First-principles data

Ag2CdSnTe3S (Cm), interstitial H | the study of a defect (r²SCAN+rVV10, against HSE06's band edges) | ΔH_f of the defect at E_F = E_VBM + E_g/2 in its most favorable growth limit: 1.30 eV
YMoN3 (C2/c, monoclinic), substitutional As impurity at the Mo site | the study of a defect (r²SCAN, against HSE06's band edges) | ΔH_f of the defect at E_F = E_VBM + E_g/2 in its most favorable growth limit: 2.48 eV | ΔH_f of the defect at E_F = E_VBM + E_g/2 on its energetically preferred site, in its most favorable growth limit: 2.48 eV